Calculated properties

Cu4Al [P-3m1], (0001) surface plane, 20.3 Å slab
functional: vdW-DF3-opt1
remark: doubtful
vacuum work function: 5.20 eV

Pd13Si2 [P-1], (100) surface plane, 9.7 Å slab
functional: r2SCAN+SOC
vacuum work function: 4.63 eV

TaW4Mo [P-3m1], (10-10) surface plane, 11.7 Å slab
functional: r2SCAN+D3(BJ)-ATM+SOC
vacuum work function: 4.30 eV

Sc2NiAl [P4/mmm], (110) surface plane, 6.8 Å slab
functional: DFT (PBEsol)
vacuum work function: 3.90 eV

ScNiGa2 [Cmcm], (010) surface plane, 18.9 Å slab
functional: hybrid DFT (HSE06)
vacuum work function: 3.34 eV

CrB-type HfAl, (110) surface plane, 9.3 Å slab
functional: DFT (r2SCAN)
vacuum work function: 3.12 eV

CaY2Te3 [Immm], (010) surface, 6.1 Å film
functional: DFT (PBEsol)
vacuum work function: 3.20 eV

SrZn3 [R-3m], (11-20) surface plane, 8.6 Å slab
functional: hybrid DFT (HSE06)
vacuum work function: 3.45 eV

Mg5Cu, (10-10) film, about 9 Å thick ({11-20} on the underlying hexagonal axes)
functional: hybrid DFT (HSE06)
vacuum work function: 3.50 eV

RhCo5Ni [R3m], (11-20) surface, 3.8 Å film
functional: DFT (PBEsol)
vacuum work function: 4.53 eV

Rh2B [Pnma], (010) surface plane, 7.5 Å slab
functional: vdW-DF-cx
vacuum work function: 5.07 eV

YPt2Sn [P63/mmc], (10-10) surface, 7.8 Å film
functional: hybrid DFT (HSE06)
vacuum work function: 3.78 eV

WMo2Ru3 [P-6m2], (11-20) surface plane, 5.5 Å slab
functional: DFT (r2SCAN)
vacuum work function: 4.41 eV

NbCo6Al5 [Cmmm], (010) surface plane, 18.3 Å slab
functional: DFT (r2SCAN)
remark: doubtful
vacuum work function: 4.71 eV

BaIrPtO6 [P312], (11-20) surface plane, 7.9 Å slab
functional: optB88-vdW
remark: doubtful
vacuum work function: 5.44 eV

PbSnTe2 [R-3m], (11-20) surface plane, 6.7 Å slab
functional: SCAN
vacuum work function: 4.34 eV